HSE06 on r2SCAN geometries gives an In atom (neighbours O at 2.04, 2.09 and 2.18 Å; nearest metal Zn at 2.77 Å; 3.41 Å from the defect) with the most spin in its sphere at an O vacancy holding one H (charge 0; as H on metal; the missing O was bonded to 2 In and 1 Ga; nearest metals Ga at 1.7 Å, In at 1.9 Å, Ga at 3.3 Å, In at 3.4 Å and Zn at 3.7 Å) in a-InGaZnO4 (low density, 4.75 g/cc) (remark: not checked against measurements; a learned potential made the glass; this method's Ga and In couplings were 30 to 70% too small in two measured radicals; the isotropic part lacks core polarization; this form is never the stable one in HSE06) an isotropic part of the ¹¹⁵In hyperfine tensor of 6715 MHz, a principal value of A(¹¹⁵In) with the smallest magnitude of 6606 MHz, a middle eigenvalue of the In-115 hyperfine matrix (ordered by magnitude) of 6609 MHz and a ¹¹⁵In A-tensor principal value (largest by absolute value) of 6931 MHz.